Calculated properties

DFT-r2SCAN run on Li2BaCaP2 (P-3m1) finished: single-axis rms displacement u_rms (Li, 298 K) = 0.157 angstrom, single-axis rms displacement u_rms (Ba, 298 K) = 0.109 angstrom, single-axis rms displacement u_rms (Ca, 298 K) = 0.114 angstrom, single-axis rms displacement u_rms (P, 298 K) = 0.097 angstrom
r2SCAN+rVV10 run on trigonal SSeZr (P3m1, No. 156) finished: single-axis rms displacement u_rms (Zr, 298 K) = 0.100 angstrom, single-axis rms displacement u_rms (Se, 298 K) = 0.095 angstrom, single-axis rms displacement u_rms (S, 298 K) = 0.095 angstrom
DFT-r2SCAN run on monoclinic Au3BiO6 (C2/m, No. 12) finished: single-axis rms displacement u_rms (Bi, 298 K) = 0.096 angstrom, single-axis rms displacement u_rms (Au, 298 K) = 0.079 angstrom, single-axis rms displacement u_rms (O, 298 K) = 0.108 angstrom
DFT-r2SCAN run on trigonal NTa2 (P-31m, No. 162) finished: single-axis rms displacement u_rms (Ta, 298 K) = 0.050 angstrom, single-axis rms displacement u_rms (N, 298 K) = 0.057 angstrom
DFT-r2SCAN run on GdPt2Si2 (P4/nmm) finished: single-axis rms displacement u_rms (Gd, 298 K) = 0.076 angstrom, single-axis rms displacement u_rms (Pt, 298 K) = 0.081 angstrom, single-axis rms displacement u_rms (Si, 298 K) = 0.079 angstrom
DFT-r2SCAN run on hexagonal La3NiPd2Sn3 (P-62m, No. 189) finished: single-axis rms displacement u_rms (La, 298 K) = 0.085 angstrom, single-axis rms displacement u_rms (Ni, 298 K) = 0.100 angstrom, single-axis rms displacement u_rms (Pd, 298 K) = 0.104 angstrom, single-axis rms displacement u_rms (Sn, 298 K) = 0.084 angstrom
r2SCAN+rVV10 run on tetragonal Ba(OH)Br·2H2O (P4/nmm, No. 129) finished: single-axis rms displacement u_rms (Ba, 298 K) = 0.114 angstrom, single-axis rms displacement u_rms (O, 298 K) = 0.136 angstrom, single-axis rms displacement u_rms (H, 298 K) = 0.188 angstrom, single-axis rms displacement u_rms (Br, 298 K) = 0.128 angstrom
DFT-r2SCAN run on tetragonal BiCa2NZn (P4/mmm, No. 123) finished: single-axis rms displacement u_rms (Ca, 298 K) = 0.093 angstrom, single-axis rms displacement u_rms (Zn, 298 K) = 0.128 angstrom, single-axis rms displacement u_rms (Bi, 298 K) = 0.092 angstrom, single-axis rms displacement u_rms (N, 298 K) = 0.089 angstrom
DFT-r2SCAN run on monoclinic PRhSb (P21/c, No. 14) finished: single-axis rms displacement u_rms (Rh, 298 K) = 0.055 angstrom, single-axis rms displacement u_rms (Sb, 298 K) = 0.062 angstrom, single-axis rms displacement u_rms (P, 298 K) = 0.065 angstrom
DFT-r2SCAN run on tetragonal ordered MgSe0.2S0.8 (I4/mmm, No. 139) finished: single-axis rms displacement u_rms (Mg, 298 K) = 0.099 angstrom, single-axis rms displacement u_rms (Se, 298 K) = 0.080 angstrom, single-axis rms displacement u_rms (S, 298 K) = 0.083 angstrom
DFT-r2SCAN run on monoclinic Cu8O7 (Cm, No. 8) finished: single-axis rms displacement u_rms (Cu, 298 K) = 0.101 angstrom, single-axis rms displacement u_rms (O, 298 K) = 0.103 angstrom
DFT-r2SCAN run on cubic Fe2SiV (Fm-3m, No. 225) finished: single-axis rms displacement u_rms (Fe, 298 K) = 0.060 angstrom, single-axis rms displacement u_rms (V, 298 K) = 0.056 angstrom, single-axis rms displacement u_rms (Si, 298 K) = 0.062 angstrom